Computed values

Crystal	Space group	System	Functional	Remark	⁷³Ge isotropic HF parameter a [MHz]	⁷³Ge anisotropic hf coupling A_aniso (A∥ = A_iso + 2A_aniso) [MHz]
diamond-cubic Ge	Fd-3m	Co on Ge's site, at the measured lattice, charge -2, spin 3/2, about Td symmetry, nucleus: Ge with 1 Co at 2.35 Å and 3 Ge at 2.45 Å, 2.35 Å from the atom with the most spin, mean of 4 alike	r2SCAN on HSE06 geometries	the isotropic part lacks core polarization	-12.3	-0.28
wurtzite AlN	P63mc	Ge on Al's site next to Y on Al's site, charge 0, spin 1/2, about C1 symmetry, nucleus: Ge with 4 N at 1.91 to 1.96 Å, part of the defect and with the most spin	DD-PBE0 on HSE06 geometries	this charge is never the stable one; the isotropic part lacks core polarization	-261	-10.6
beta-trisilicon tetranitride	-	Ge_Si-P_Si complex, charge 0, spin 1/2, about C1 symmetry, nucleus: Ge with 4 N at 1.86 to 2.02 Å, part of the defect and with the most spin	DD-PBE0 on HSE06 geometries	this charge is never the stable one; the isotropic part lacks core polarization	-679	-11.9
rutile germanium(IV) oxide	-	Hg_Ge defect, charge -1, spin 1/2, about D2h symmetry, nucleus: Ge with 6 O at 1.78 to 1.93 Å, 3.5 Å from the atom with the most spin, mean of 4 alike	r2SCAN on HSE06 geometries	the isotropic part lacks core polarization	1.57	-0.05
alpha-Al2O3	R-3c	Ge on Al's site next to Mg on Al's site, charge -1, spin 1/2, about C3 symmetry, nucleus: Ge with 6 O at 2.02 to 2.04 Å, part of the defect and with the most spin	HSE	this charge is never the stable one; the isotropic part lacks core polarization	-1591	-2.33
baddeleyite (zirconium(IV) oxide)	-	Ge_Zr-Ge_Zr complex, charge +1, spin 1/2, about Ci symmetry, nucleus: Ge with 5 O at 1.82 to 1.96 Å, part of the defect, 1.85 Å from the atom with the most spin, mean of 2 alike	HSE	the isotropic part lacks core polarization	12.0	0.25
α-quartz silicon(IV) oxide	No. 154	Ge_Si-Mg_Si complex, charge -1, spin 1/2, about C1 symmetry, nucleus: Ge with 4 O at 1.73 to 1.74 Å, part of the defect, 1.74 Å from the atom with the most spin	DD-PBE0 on HSE06 geometries	HSE06, which gave the structure, may spread the hole too far; the isotropic part lacks core polarization	21.3	-0.38